Computed values

crystal	symmetry	case	theory	remark	result	experiment
tetragonal Ta4GaB(101)	P4/mcc, #124	-	r2SCAN	-	work function 3.85 eV	-
inverse trirutile Cr2WO6	-	-	HSE06	-	computed band gap 2.89 eV	-
rhombohedral Sb8Se3	R-3m, #166	-	r2SCAN	-	shear modulus 18 GPa; Young's modulus 46 GPa	-
monoclinic LaP7	P21/c, #14	substitutional germanium on the phosphorus site (GeP)	r2SCAN, against HSE06's band edges	-	defect's donor level, below the conduction-band bottom 1.12 eV; defect's acceptor level, above the valence-band top 0.43 eV; defect's deepest level, from the nearer band edge 0.43 eV; peak of the defect's emission 0.84 eV; defect's classical barrier to capture 1.02 eV	-
monoclinic RbNdW2O8	C2/c, #15	-	r2SCAN	-	volume 14.1 Å³/atom	-
cubic ThB6	Pm-3m, #221	-	derived from r2SCAN, and from the RPA on the lowest face (on RPBE's orbitals, with r2SCAN's relaxation)	-	ratio of shear modulus times atomic spacing to surface energy by the RPA 18.7	-
tetragonal Sc2Fe	I4/mmm, #139	spin-unpolarized	r2SCAN	-	density 4.34 g/cm³; cohesive energy 4.21 eV/atom; states at Fermi level 0.296 per eV per atom	-
orthorhombic La4GeTe3	Cmmm, #65	-	r2SCAN	-	volume 33.7 Å³/atom	-
monoclinic RbWOBr4	C2/m, #12	-	r2SCAN	-	largest atomic moment 0.40 μB; magnetisation 0.00 T; lead of parallel spins over the best other order -1 meV per magnetic atom	-
LaMg3Ir	Pnma	-	r2SCAN+rVV10	-	volume 23.3 Å³/atom	-
orthorhombic Hf3O3N2	Cmcm, #63	substitutional chromium on the hafnium site (CrHf)	r2SCAN, against HSE06's band edges	-	defect's donor level, below the conduction-band bottom 3.40 eV; defect's acceptor level, above the valence-band top 1.74 eV; defect's deepest level, from the nearer band edge 1.74 eV	-
monoclinic GaAl2P3	Cc, #9	-	r2SCAN	-	mean linear thermal expansion at 300 K in the full quasi-harmonic approximation by r2SCAN 4.0 10⁻⁶/K; share of the positive part of the expansion at 300 K that modes with a negative Grüneisen parameter cancel, by r2SCAN 17 %	-
Ga2Ti5N3	R-3m	(0001) surface	RPBE	-	adsorption energy of OH by RPBE -2.268 eV	-
orthorhombic LaInO3(100)	Pnma, #62	-	band alignment in G0W0 (on r2SCAN's bands)	-	limiting margin for splitting neutral water by G0W0 at the most stable face 1.60 eV	-
Pd2Bi	I4/mmm	-	r2SCAN	-	density 12.56 g/cm³; energy above competing phases 31 meV/atom; cohesive energy 3.73 eV/atom; states at Fermi level 0.39 per eV per atom	-
epsilon-Fe5Al8	-	-	r2SCAN	-	largest atomic moment 2.39 μB; magnetisation 0.00 T; size of the spin polarisation at Fermi level 0.00 %; lead of parallel spins over the best other order -31 meV per magnetic atom	-
orthorhombic MnNiAs(111)	Pnma, #62	-	r2SCAN	-	work function 4.49 eV	-
cubic TiIrSn	F-43m, #216	-	r2SCAN	-	net magnetic moment 0.32 μB/atom	-
triclinic Ag2CuAsO4(112)	P1, #1	-	r2SCAN	may be polar	surface energy 0.56 J/m2	-
double perovskite Ba2NiMoO6	-	-	r2SCAN+U	-	bulk modulus 144 GPa	-
Ag2ZnSnSe3S	Cm	-	r2SCAN+rVV10	-	density 5.56 g/cm³; energy above competing phases 48 meV/atom; cohesive energy 3.24 eV/atom	-
trigonal Ti4In2CN(10-10)	P-3m1, #164	slab: large	r2SCAN	-	adsorption energy of H by r2SCAN -0.61 eV	-
monoclinic Zn3(AsO4)2	P21/c, #14	-	r2SCAN	-	density 4.58 g/cm³; energy above competing phases 6 meV/atom; cohesive energy 4.05 eV/atom	Zn3(AsO4)2 (phase not stated): density = 4.913 g/cm³ (288 K)
orthorhombic Ga2Al4O8(O2)	Pnnm, #58	substitutional zinc on the gallium site (ZnGa)	the study of a defect (r2SCAN, along one configuration coordinate)	-	width of the defect's emission band at half its height, at 300 K 0.99 eV; defect's Huang-Rhys factor 17.8	-